First-principles data

* (112) slab of tetragonal MoSi2 with one I atom substituted at the Mo site 5.0 Å below its Si-terminated surface: BEEF-vdW on rescaled rev-vdW-DF2 geometries (remark: the same calculation in rev-vdW-DF2 missed its lab check on pure metals; metastable, as a structure with a displaced host atom lies lower) E_f(I_Mo) vs. HI(g) − 0.5 H2(g) and solid Mo 7.90 eV
* free-standing (001) slab of polar orthorhombic (Pca21) ZrO2 with 8 cation layers, polar axis along c, 2 H2O adsorbed on each surface and 1 H⁺ transferred from the positive to the negative surface per 27 Å² cell: one-shot HSE06 on r2SCAN+rVV10 orbitals and geometries (remark: not checked against measurements; sensitive to the arrangement of H; the k-mesh can miss a band edge) ionization potential E_vac − E_VBM at the positively polarized surface 6.80 eV, VBM depth below the vacuum level of the negative polar face 6.15 eV, electron affinity (positive polarization face) 1.38 eV, EA (negative polar face) 0.72 eV, calculated E_gap (counting any surface states) 5.4 eV
* sphalerite zinc(II) selenide, substitutional Cr impurity at the Zn site: r2SCAN with HSE06 band edges (remark: this method missed its lab check) lowest charge state that is stable -1 e
* dehydrated a-SiO2 with 1.4 free OH groups per nm² and strained, exposed Si atoms, band of the symmetric Hf-Cl stretch of Cl bonded to Hf (one mode per cell) at the reacting site after the step O-H* + HfCl4 → O-HfCl3* + HCl, 1.5 nm² surface cell: GGA-PBEsol (remark: not checked against measurements; one small patch, and a learned potential made the glass; the product may have lower forms; rough, from few k-points) sum of the two in-plane components of the infrared intensity per cell 53 km/mol
* hydrogenated amorphous silicon carbonitride (SiCN:H) with 21% H (modelled as Si46N32C26H28), one N2 molecule, at one cell's lowest site, centred 2.14 Å from the nearest atom of the undisturbed glass, closest contact N to H 2.34 Å: r2SCAN+rVV10 (remark: not checked against measurements; the glass is a bond-switching model; bonds of the glass change; for the intact gas, which may also react with the glass) incorporation energy E_inc (free-gas reference, negative means bound) -0.25 eV, solution-energy zero-point correction ΔE_ZPE 0.03 eV
* neutral loss of OCH2CF3 on electron ionization of gaseous HfCl3(OCH2CF3) (products: HfCl3⁺ + OCH2CF3 + 2 e⁻): ωB97M-V//ωB97X-D3(BJ) (remark: not checked against measurements) thermochemical onset at 0 K 13.15 eV
* Ge(110):H (1 H per top Ge), etch step (*Ge)(*GeH)2GeH + HF(g) + NH3(g) → (*Ge)(*GeH)2GeF + H2(g) + NH3(g) (HF replacing H, with NH3 as the proton's relay), cell area 1.36 nm²: r2SCAN+rVV10 TS imag. freq. (lower limit) 626 cm-1
* carbon [Fd-3m, No. 227], intrinsic stacking fault (ISF) on (111), 2% biaxial tensile strain in the plane, periodic repeat of 47 Å: HSE06 on r2SCAN geometries (remark: not checked against measurements; a shift away from the gap comes only from the repetition) calculated band-gap shrinkage 0.019 eV, valence band maximum relative to that of the perfect crystal 0.046 eV, E_CBM − E_CBM(perfect crystal) 0.028 eV
* zinc-blende InAs [F-43m], Gd on In's site: HSE06 hybrid DFT (remark: this method missed its lab check) single stable charge state of the dopant 0.00 e
* elementary step *Al(CH3)3Cl + *MoO2Cl → *Al(CH3)2Cl + *MoO2(CH3)Cl on the Mo(110) surface: RPBE//rev-vdW-DF2 (remark: this method puts whole depositions too far uphill; a pose with a barely broken bond is lower) energy of reaction with all species adsorbed separately -0.37 eV
* amorphous form of In2O3, O atom (neighbours In at 2.05 Å (which has 4 O), In at 2.14 Å (4 O), In at 2.24 Å (6 O), In at 2.51 Å (6 O); 1.92 Å from the defect) at an O vacancy holding one H (charge -1; as H on metal; the missing O was bonded to 3 In; nearest metals In at 1.8 Å, In at 1.9 Å, In at 2.2 Å, In at 3.5 Å and In at 3.5 Å): r2SCAN ΔSCF (remark: not checked against measurements; a learned potential made the glass; it may ionize in a larger cell; metals trap two of the electrons, and in HSE06 such forms are almost never as stable as charge +1; without the cell's charged background, about 0.2 eV higher per unit of positive charge) O 1s core-level binding energy shift relative to the O average in the defect-free film -0.29 eV
* aqueous cleavage of the P-O bond of PO(OH)2-OSi(OH)3 (a cluster model of phosphosilicate glass) by water (helped by H3PO4), 3 added explicit waters, c(etchant) = 1 mol/L, associative path instead of the lowest path located: LC-ωPBE-D3(BJ)/SMD//B3LYP-D4 (remark: this method missed its lab check) ΔG‡ at 25 °C (maximum rise in G from the reactants or any prior minimum) 109.6 kJ mol⁻¹
* 4L-WS2 with an AbA–BcB–CaC–AbA stacking sequence, registry given bottom first, anions in caps, symmetric dual-gate FET doping, electronic T = 300 K, frozen ions: r2SCAN+rVV10 (remark: not checked against measurements) carrier density in layer 3 from the bottom normalized to the total of 1×10¹³ holes/cm² 0.43, carrier density in layer 4 from the bottom normalized to the total of 1×10¹³ holes/cm² 0.19, carrier density in layer 1 from the bottom normalized to the total of 0.3×10¹³ holes/cm² 0.06, carrier density in layer 2 from the bottom normalized to the total of 0.3×10¹³ holes/cm² 0.29, carrier density in layer 3 from the bottom normalized to the total of 0.3×10¹³ holes/cm² 0.46, carrier density in layer 4 from the bottom normalized to the total of 0.3×10¹³ holes/cm² 0.19
* non-crystalline In-Ga oxide of metal composition In:Ga = 1:2, O atom (bonded to 3 Ga; to 1 In and 3 Ga without the defect; 3.71 Å from the defect) at an O vacancy (charge +2; the missing O was bonded to 1 In and 2 Ga; nearest metals In at 1.9 Å, Ga at 2.0 Å, Ga at 2.1 Å, In at 3.3 Å and In at 3.4 Å): r2SCAN meta-GGA (remark: such values missed their lab check; a learned potential made the glass; includes a lasting rearrangement of the glass) oxygen-17 quadrupolar coupling C_Q 6.53 MHz, asymmetry parameter of the nuclear quadrupole interaction 0.45
* neutral loss of OH on electron ionization of gaseous TaF3(OH) (products: TaF3⁺ + OH + 2 e⁻): ωB97M-V//ωB97X-D3(BJ) (remark: not checked against measurements) thermochemical onset at 0 K 12.94 eV
* S–Tc pair (neutral atoms, isolated), lowest state found, impact parameter b = 0, vs. Ecm: scalar-relativistic Hartree-Fock (remark: not checked against measurements) turning-point distance for a collision energy of 1 eV 1.794 Å, turning-point distance for a collision energy of 3 eV 1.699 Å, turning-point distance for a collision energy of 10 eV 1.518 Å, turning-point distance for a collision energy of 30 eV 1.292 Å, turning-point distance for a collision energy of 100 eV 1.024 Å, turning-point distance for a collision energy of 300 eV 0.788 Å
* amorphous oxide with a metal composition of In:Ga:Zn = 4:1:1, In atom (bonded to 5 O at 2.08 to 2.27 Å), quenched structure 2, no defects: r2SCAN meta-GGA (remark: such values missed their lab check, which had only other elements; a learned potential made the glass) indium-115 quadrupolar coupling C_Q -93 MHz, asymmetry parameter of the nuclear quadrupole interaction 0.67
* reaction ring-C6* → chain-C6* on Si-terminated MnP-type RhSi(011) (axes b < a < c), chain-C6: a chain of bare carbon atoms, ring-C6: a ring of bare carbon atoms: optB88-vdW//rev-vdW-DF2 (remark: the same calculation in rev-vdW-DF2 missed its lab check) intrinsic activation energy of the surface step, from the adsorbed reactant 0.64 eV
* Rb–Nb pair (neutral atoms, isolated), lowest electronic state found, interaction energy divided by the bare nuclear Coulomb repulsion: scalar-relativistic r2SCAN (remark: not checked against measurements) screening function at an interatomic distance of 1.3 Å 0.00357, screening function at an interatomic distance of 1.4 Å 0.00258, screening function at an interatomic distance of 1.5 Å 0.00187, screening function at an interatomic distance of 1.6 Å 0.00134, screening function at an interatomic distance of 1.8 Å 0.000674, screening function at an interatomic distance of 2 Å 0.000331
* non-crystalline Ga-Zn oxide of metal composition Ga:Zn = 5:1, Ga atom (bonded to 5 O; 3.84 Å from the defect) at interstitial H (charge +1; as a hydroxyl; nearest metals Ga at 2.5 Å, Ga at 2.5 Å, Zn at 2.5 Å, Zn at 2.5 Å and Ga at 2.6 Å): HSE06 on r2SCAN geometries (remark: such values missed their lab check; a learned potential made the glass; includes a lasting rearrangement of the glass) ⁷¹Ga quadrupole coupling constant (C_Q) 20.9 MHz
* cyclo[C(CH2CH3)(SiH)CHCHCHCH] adsorbed on Ni/Si-terminated NiSi(010) (axes b < a < c): rev-vdW-DF2 (remark: this method missed its lab check) formation energy referenced to gas-phase CH4, SiH4 and H2 4.74 eV
* Ge on In's site beside a vacancy of Se in free-standing monolayer InSe: r2SCAN+rVV10 (remark: a lower bound, as the guest's own compounds aren't counted; not checked against measurements) neutral defect formation energy (In-rich, Ge from diamond-structure Ge) 2.35 eV, neutral defect formation energy (Se-rich, Ge from diamond-structure Ge) 2.35 eV
* L12 ScPd3 [Pm-3m, No. 221], after r2SCAN structural relaxation: r2SCAN with spin–orbit coupling + Boltzmann transport with a constant relaxation time (remark: the same calculation in r2SCAN missed its lab check on Hall coefficients for a constant mean free path) ordinary RH (295 K, B → 0) 1.46 ×10⁻¹⁰ m³/C
* amorphous oxide with a metal composition of In:Ga:Zn = 3:1:2, Zn atom (neighbours O at 1.85, 1.94, 1.99 and 2.28 Å; nearest metal Zn at 2.78 Å; 2.86 Å from the defect) at an O vacancy (charge +2; the missing O was bonded to 1 In, 1 Ga and 2 Zn; nearest metals Zn at 2.6 Å, Zn at 2.9 Å, Ga at 3.1 Å, In at 3.1 Å and In at 3.4 Å): LAK on r2SCAN geometries (remark: such values missed their lab check; a learned potential made the glass; includes a lasting rearrangement of the glass) ⁶⁷Zn NMR quadrupolar coupling parameter C_Q 40.3 MHz, asymmetry parameter of the nuclear quadrupole interaction 0.72
* AlN(0001), with NH2 on three in four of the top Al atoms and NH3 on the rest, C atom (bonded to 3 H and Al; one of 2 alike) of intact adsorbed AlMe2(OiPr), coverage 1.00 per nm²: r2SCAN+rVV10 (remark: the slab has an unscreened polarization field) shortest C-H bond distance 1.09 Å, maximum bond distance r_max(C–H) 1.10 Å, bonded C–Al distance 1.98 Å, height relative to the topmost heavy atom of the surface before adsorption 2.9 Å
* wurtzite GaN doped with 25% Sc on the cation sites, (0001) film, +1% epitaxial strain, one Ga36Sc12N48 SQS supercell: r2SCAN+rVV10 volume/cation 24.25 Å3, lattice constant ratio (c/a) 1.559, mean internal coordinate u 0.3877, average in-plane normal stress, (σ1 + σ2)/2, tension positive 3.2 GPa
* Cu substituting for Co at the coincidence interface of Si-terminated CoSi2(111) with Ta-terminated WC-type TaN(0001), one solute atom per 0.86 nm², with TaN strained -2.2% and -2.2% to fit a 7:12 surface-cell match at 10.9° rotation: r2SCAN meta-GGA (remark: this method missed its lab check; an idealized interface, with no sites tried inside the TaN; the conductor would break within itself first) effect of solute on work of separation, per solute atom, Rice-Wang (positive = cohesion-enhancing, negative = embrittling), TaN-side fracture surface carrying the solute 0.37 eV, solute effect on work of separation, ΔW_sep per unit area, solute on the TaN cleavage surface 0.07 J/m²
* La3Ni2B2N3 [I4/mmm, No. 139], after r2SCAN structural relaxation: r2SCAN with spin–orbit coupling + Boltzmann transport with a constant mean free path (remark: the same calculation in r2SCAN missed its lab check; so anisotropic that a polycrystal's value can lie far from the mean) nH(295 K) from the magnitude of the mean Hall coefficient 1.90 ×10²² cm⁻³, μH(295 K) per nm of mean free path 2.21 cm²/Vs
* the aqueous cleavage of the Si-Si bond of Si(SiH3)(OH)2-SiH3 (a cluster model of silicon) by HF with acetic acid, 3 further explicit waters, etchant at 1 mol/L, its parts already together, associative path: ωB97M-V/SMD//B3LYP-D4 (remark: this method missed its lab check) ΔG‡ at 25 °C (maximum rise in G from the reactants or any prior minimum) 66.8 kJ mol⁻¹, common logarithm of the transition-state theory (TST) rate per bond per second with 1 molar pre-associated etchant at 25 °C 1.1
* gas-phase reaction Nb(CH3O)5 → NbH(CH3O)4 + HCHO: ωB97M-V//PBE0-D3(BJ) (remark: not checked against measurements) reaction enthalpy at 298 K 204.0 kJ mol⁻¹
* O monovacancy close to the am-Al2O3/beta-Ga2O3(-201) heterointerface, 6.0 Å into the β-Ga2O3 from interface 2, at a site bonded to 4 Ga: HISS (remark: one site in one model; shallow levels aren't counted) stable charge with the Fermi level at the VBM of β-Ga2O3 2 e, stable charge with the Fermi level at the CBM of β-Ga2O3 0.00 e
* Si0.5Ge0.5(100)-(2×1), each dimer atom carrying one H, after 0.8 HCl per nm² have adsorbed, removal of one surface atom as SiH2(g), 1.23 nm² supercell: rev-vdW-DF2//r2SCAN+rVV10 (remark: not checked against measurements; a rebuilt layer, which a real surface needn't reach; an upper bound; one random arrangement of the alloy) energy of removal at the most favourable site found, using surface ligands where any are needed 4.34 eV